compound	space group	case	functional	remark	result
the gas-phase ion-pair formation e⁻ + BrF4 → BrF3⁺ + F⁻ + e⁻	-	-	CCSD(T)//ωB97X-D3(BJ)	not checked against measurements	thermochemical threshold energy at 0 K 9.72 eV
Pca2_1 Hf<sub>0.5</sub>Zr<sub>0.5</sub>O<sub>2</sub> (101) slab in vacuum (6 cation layers)	-	polar along c, Hf and Zr ordered in alternate layers, positive face carrying 1 extra OH⁻ and negative face 1 extra H⁺ per 37 Å²	r2SCAN on r2SCAN+rVV10 geometries	not checked against measurements	surface energy (mean of both faces, relative to the crystal and free H2O at 0 K) 1.26 J/m2; energy relative to the bulk monoclinic (P21/c) phase and free H2O at 0 K 537.5 meV per cation; energy of the crystal that it was cut from relative to the bulk monoclinic (P21/c) phase 54.6 meV per cation; energy change from the bare film (per pair of charges put on the faces, taking up H2O, negative if favorable) -2.769 eV
α-gallium oxide	R-3c, No. 167	Cr<sub>i</sub> center	DFT-r2SCAN	a lower state may be missing	unpaired electrons (charge +6) 0.0; unpaired electrons (charge +5) 1; unpaired electrons (charge +4) 2; unpaired electrons (charge +3) 3; unpaired electrons (charge +2) 2; local moment on the Cr atom (charge +5, in its PAW sphere) 1.07 μB
the reaction SiCH2CHCH2* → CH2CHCH2* + Si* on Ni-terminated δ-Ni2Si(100) (axes b < a < c)	-	-	optB88-vdW//rev-vdW-DF2	not checked against measurements; the surface itself rearranges	reaction energy (each species adsorbed separately) 0.11 eV
Cu (copper)	Fm-3m, No. 225	stretched along [100] with all other stress components relaxed to a constant 8 GPa hydrostatic pressure, stress and strain in excess of their hydrostatic values	DFT-r2SCAN	-	true tensile stress (at 1% tensile strain) 1.00 GPa; true tensile stress (at 2.5% tensile strain) 2.65 GPa; true tensile stress (at 5% tensile strain) 5.73 GPa; true tensile stress (at 7.5% tensile strain) 9.00 GPa
NbS	P-6m2	-	RPBE + Boltzmann transport	the same calculation in r2SCAN missed its lab check	phonon-limited resistivity at 673 K (along a) 60.5 μΩ cm; phonon-limited resistivity at 673 K (along c) 34.2 μΩ cm; phonon-limited resistivity at 673 K (averaged over directions) 48.1 μΩ cm
diamond-cubic germanium	-	V<sub>Ge</sub>-H<sub>i</sub>, spin magnetic moments of 1 and 0 μB in charge states -2 and -3, respectively	DFT-HSE06	less sure for a partly filled level; such energies were too low in their lab check	vertical emission energy if radiative (electron capture at charge -2) 0.14 eV; vertical photoionization energy (electron release from charge -3) 0.25 eV; vertical emission energy if radiative (hole capture at charge -3) 0.55 eV; vertical photoionization energy (hole release from charge -2) 0.65 eV
stack of α-In2Se3 (fourfold side up), α-In2Se3 (fourfold side down) and α-In2Se3 (fourfold side down) (bottom to top) in AcBbA CbBaC AbBcA stacking	-	stacking written from the bottom layer up, anion sites capitalized	DFT (LDA)	not checked against measurements; rough, as the gap is nearly or fully closed	mean electrostatic potential at layer 2's atoms minus layer 1's (from the bottom) 153.3 mV; mean electrostatic potential at layer 3's atoms minus layer 2's (from the bottom) -915.7 mV
bare Ru(0001)	-	C atom (in C5H7CuO2; bonded to 3 H and C; C-C 1.50 Å) of the adsorbed product of the step Cu(acac)2 → Cu(acac)* + acac*, coverage 0.99 per nm²	r2SCAN on r2SCAN+rVV10 geometries	the product may have lower forms	Bader charge of C (ground state) -0.03 e; Bader charge of C (with the core hole, counting its charge) -1.14 e; adsorbate's gain of Bader electrons with the core hole (which overstates the charge transfer) 0.73
YF<sub>3</sub>(010) surface	-	reaction Y(hfac)* + F* + Hhfac(g) → Y(hfac)2* + HF(g) at a top Y atom (originally bonded to 8 F), 1.66 nm² surface cell	rev-vdW-DF2//r2SCAN+rVV10	not checked against measurements; a state may be metastable	reaction energy of the ligand's uptake 0.05 eV
polar orthorhombic Hf<sub>0.5</sub>Zr<sub>0.5</sub>O<sub>2</sub> (space group 29) with cation-site Y at 6.25% and compensating O vacancies on 1.56% of the O sublattice	-	(001) film with ε<sub>xx</sub> = ε<sub>yy</sub> = -2% in the film plane, one Hf<sub>15</sub>Zr<sub>15</sub>Y<sub>2</sub>O<sub>63</sub> SQS supercell, homogeneous reversal, former spacer layers carrying the polarization afterwards and former polar layers acting as spacers	HSE06 on r2SCAN+rVV10 geometries	-	theoretical band gap (at the transition state) 5.17 eV
Si(100)-(2×1):H with one H per dimer atom	-	PCl3 adsorbed, 1.18 nm² supercell	r2SCAN+rVV10	-	shortest distance from the molecule's P to the surface's H 2.78 Å
free-standing 2H-WSe<sub>2</sub> ML with Mn at one W site and an H atom adsorbed beside it	-	-	rev-vdW-DF2	the same atoms are lower as another defect; such values missed their lab check	transition level above valence band (0/-1) 1.18 eV; transition level below conduction band (0/-1) 0.42 eV; transition level relative to the vacuum level (0/-1) -4.13 eV; transition level above valence band (-1/-2) 2.41 eV; transition level below conduction band (-1/-2) -0.82 eV; transition level relative to the vacuum level (-1/-2) -2.90 eV
alpha-gallium nitride	-	V<sub>N</sub> center, charge +2, spin 1/2, about C3v symmetry, nucleus: Ga with 4 N at 1.94 to 1.95 Å, 3.25 Å from the atom with the most spin	DFT-HSE06	this charge is never the stable one; rough, as it's sensitive to the k-mesh; the isotropic part lacks core polarization	principal ⁶⁹Ga hyperfine value (smallest in size) 23.5 MHz; principal ⁶⁹Ga hyperfine value (middle in size) 23.5 MHz; principal ⁶⁹Ga hyperfine value (largest in size) 25.9 MHz
isolated neutral F–Ru diatomic system	-	state: lowest found, energy reference: free atoms	scalar-relativistic ωB97M-V	not checked against measurements	interaction energy (0.5 Å apart) 790.9 eV; interaction energy (0.6 Å apart) 425.8 eV; interaction energy (0.7 Å apart) 233.3 eV; interaction energy (0.8 Å apart) 132.9 eV; interaction energy (0.9 Å apart) 78.51 eV; interaction energy (1 Å apart) 46.80 eV
NiAl (CsCl prototype), Σ3 (111)[1-10] symmetric tilt grain boundary, Mn on Ni site	-	ground-state solute position, one solute per 0.57 nm² of boundary	DFT-r2SCAN	-	shortest Mn-Al distance from the solute 2.55 Å; shortest Mn-Ni distance from the solute 2.67 Å; Bader charge of the Mn solute -0.29 e; Hirshfeld magnetic moment of the Mn solute 3.20 μB; Voronoi volume of the Mn solute 12.4 Å³